HfZrMoRh (F-43m) / PBEsol (remark: without LO-TO splitting) / highest Γ-point phonon frequency: 197 1/cm
wurtzite MgSe (P63mc) / PET-MAD-S 1.6 (machine-learned potential) / lattice thermal conductivity at room temperature, averaged over x, y and z: 22.48 W/m-K / lattice thermal conductivity perpendicular to the c axis at room temperature: 21.38 W/m-K / c-axis κ_lat at room temperature: 24.70 W/m-K / direction-averaged lattice contribution to the thermal conductivity at room temperature with every element isotopically pure: 24.74 W/m-K
B2PAs (I-42d) / GFN1-xTB (tight binding) / volume: 13 Å3/atom
Cd3Pt4In (I4/mmm) / PBEsol / lowest optical-branch frequency at the BZ center (negative for an imaginary mode): 69.47 1/cm
B2PSb (R3m), +2% uniaxial strain along [11-20] / LDA / volume: 15 Å3/atom
P2S3 (Pnma) / DSH / calculated energy band gap: 1.4 eV
Sc4AsS4 (I4/m) / optB86b-vdW / volume: 20 Å3/atom
Si2SnGe (Cc) / SevenNet-0 (machine-learned potential) / lowest optical-branch frequency at the BZ center (negative for an imaginary mode): 75.62 1/cm
GaAlN2 (P4/nmm), at 2.5 GPa / SG4 / volume: 9 Å3/atom
Ca2LaSe3 (C2/m) / PBEsol / density of electronic states g(E) within roughly 0.4 eV on either side of the Fermi level: 0.284 states/eV per atom
Pd2Al (C2/m) / HSE06 / calculated energy band gap: 0.0 eV
CaCo2Si2 (I4/mmm), +1% uniaxial strain along [110] / r2SCAN / lowest optical-branch frequency at the BZ center (negative for an imaginary mode): 211.1 1/cm
PtNi5 (P4/mmm), on the lattice of CoNi5 / HSEsol (remark: doubtful: the cell isn't fully relaxed) / density of electronic states g(E) within roughly 0.2 eV on either side of the Fermi level: 0.385 states/eV per atom / spin polarization P close to the Fermi level: -44.15 % / maximum site-projected spin moment: 1.008 Bohr magnetons
BaPt3P (P4mm) / PET-MAD-S 1.6 (machine-learned potential) / lowest optical-branch frequency at the BZ center (negative for an imaginary mode): 69.49 1/cm
Tl2PdHgI6 (C2/m) / r2SCAN+SOC / volume: 41 Å3/atom
InTaO4 (I41md) / LDA (remark: doubtful: it includes the strain energy of another functional's geometry) / ΔH_f: -2.6 eV/atom
TaAuAl (I4mm) / HSE12s / density of electronic states g(E) within roughly 0.2 eV on either side of the Fermi level: 0.439 states/eV per atom / average band velocity magnitude at E_F: 4.756 10⁵ m/s
kullerudite (NiSe2) / OFR2 / density of electronic states g(E) within roughly 0.2 eV on either side of the Fermi level: 0.613 states/eV per atom
BiAsTa2O8 (P-1) / r2SCAN (remark: doubtful) / electron effective mass: 1.54 m_e
HfCu5Al4 (P4/mmm) / r2SCAN+SOC / ΔH_f: -0.2 eV/atom
CrNi5 (Cmmm) / vdW-DF-cx / density of electronic states g(E) within roughly 0.2 eV on either side of the Fermi level: 1.496 states/eV per atom / spin polarization P close to the Fermi level: 21.11 % / maximum site-projected spin moment: 1.255 Bohr magnetons
SrZnAsH (P3m1) / MACE-MPA-0+D3(BJ) (machine-learned potential) / volume: 18 Å3/atom
CaReF6 (R-3) / HSEsol / calculated energy band gap: 3.9 eV
SnSi7 (Cm), +0.8% biaxial strain in the (001) plane / GW (G0W0 from HSE06) / calculated energy band gap: 0.9 eV
NaPSe2 (R-3m) / PET-OMat-S (machine-learned potential) / modulus of rigidity (Hill average): 25.95 GPa / Young's modulus (Voigt–Reuss–Hill average): 64.30 GPa / elastic modulus C11: 92.02 GPa / elastic modulus C12: 22.81 GPa / elastic modulus C13: 21.89 GPa / elastic modulus C33: 59.60 GPa
Ba2Rh2Si3Ge3 (C2), -1.5% uniaxial strain along [001] / r2SCAN / volume: 20 Å3/atom
Cd2Sn2P3Sb (C2) / PBEsol / ΔH_f: 0.0 eV/atom
V4ZnGeC2 (P-6m2) / LDA / density of electronic states g(E) within roughly 0.2 eV on either side of the Fermi level: 0.555 states/eV per atom
IrCu2Al3 (Cmmm) / r2SCAN / ΔH_f: -0.5 eV/atom
Ag5Sn (C2) / r2SCAN (remark: without LO-TO splitting) / highest Γ-point phonon frequency: 157 1/cm
Sr2CuGa3 (P-6m2) / LDA (remark: doubtful: it relaxed to a cell whose proportions differ from the given one's by over 8%) / ΔH_f: -0.4 eV/atom
Al2Ga2PAs3 (Pmm2) / PET-OMat-S (machine-learned potential) / volume: 23 Å3/atom